crystal	system	method	remark	result
the reaction Al(CH3)3Cl* → Al(CH3)2Cl* + CH3* on Al-terminated RuAl(100)	-	rev-vdW-DF2	this method puts whole depositions too far uphill; an adsorbate has partly split	reaction energy (each species adsorbed separately) -0.18 eV
the reaction C2H2* → CHC* + H* on Si-terminated PtSi(011) (axes b < a < c)	-	RPBE//rev-vdW-DF2	not checked against measurements	reaction energy (each species adsorbed separately) 0.55 eV
hydrogen abstraction from HCOOH* by hfac* yielding HCOO* and Hhfac* on the (211) face of iridium	Hhfac: hexafluoroacetylacetone (enol), hfac: hexafluoroacetylacetonate	r2SCAN+rVV10//rev-vdW-DF2	not checked against measurements	reaction energy (each species adsorbed separately) -0.95 eV
a-SiO₂ slab with 4.1 surface OH per nm²	reaction O-H* + Mo(NMe2)4 → O-Mo(NMe2)3* + HNMe2 (Mo(NMe2)4 = tetrakis(dimethylamido)molybdenum) at a full inhibitor layer of acetic acid (bound by AcOH + OH* → C2H3O2* + H2O; 3.4 per nm²), simulation cell cross-section 1.45 nm²	HSE06-D3(BJ)//r2SCAN+rVV10	not checked against measurements; one patch of a glass that a learned potential made; the slab has a lower form	reaction energy (from the separated reactants to the adsorbed products) -0.06 eV; reaction energy (from the separated reactants to the separated products) 0.06 eV
the reaction Zn(C2H5)* + WF6* → Zn(C2H5)F* + WF5* on W(110)	-	rev-vdW-DF2	this method puts whole depositions too far uphill; an adsorbed state has a lower form, perhaps behind a barrier; an adsorbate has partly split	reaction energy (each species adsorbed separately) -1.81 eV
Mo(NH)F₅* → MoNF₅* + H* on the Mo/N-terminated β-Mo₂N(001) surface	-	r2SCAN+rVV10//rev-vdW-DF2	this method puts whole depositions too far uphill; may include the slab's own magnetism	reaction energy (each species adsorbed separately) -0.68 eV
Cl transfer from adsorbed cyclo[CH(SiCl)CHCHCHCH] to the Si-terminated tetragonal MoSi₂(112) surface to form adsorbed cyclo[CH(Si)CHCHCHCH]	-	RPBE//rev-vdW-DF2	not checked against measurements; the surface itself rearranges	reaction energy (each species adsorbed separately) -0.43 eV
surface reaction NH₃(ads) → NH₂(ads) + H(ads) on Cp-covered Ru(0001) (1.3 Cp nm⁻²)	cell cross-section 1.59 nm^2	RPBE//rev-vdW-DF2	not checked against measurements	reaction energy (each species adsorbed separately) -0.10 eV
reaction MoH2Cp2* → MoH2(cyclo[CCHCHCHCH])(Cp)* + H* on Mo(321)	-	RPBE//rev-vdW-DF2	this method puts whole depositions too far uphill	reaction energy (each species adsorbed separately) -0.88 eV
hydroxylated monoclinic HfO2(001), with 7.6 bridging OH per nm²	reaction O-H* + O-MoO2Cl* → (O)2MoO2* + HCl (later ligand exchange; following O-H* + MoO2Cl2 → O-MoO2Cl* + HCl; the grafted Mo is bonded to two O and one OH of the surface), 1.06 nm² cell	ωB97M-V//r2SCAN+rVV10	not checked against measurements	reaction energy (to the separated products) 1.83 eV; reaction energy (to the separated products, at the best site found) 1.40 eV
clean rutile TiO₂(110) surface	etch step *Ti + *OH + HCl(g) → *Ti-Cl + H2O(g) (HCl turning OH into H2O; once the site has reacted with 1 HCl), 1.15 nm^2 surface supercell	ωB97M-V//r2SCAN+rVV10	not checked against measurements; sensitive to the slab's thickness	reaction energy (from the separated reactants to the separated products) 0.89 eV; reaction energy (from the separated reactants to the separated products, at the best site found) 0.26 eV; reaction energy (from the separated reactants to the adsorbed products, before desorption) -1.06 eV
elementary step Ta(CH₃)I₄* + * → TaI₄* + CH₃* on Al-terminated Al₃Ta(110)	-	r2SCAN+rVV10//rev-vdW-DF2	this method puts whole depositions too far uphill	reaction energy (each species adsorbed separately) -0.80 eV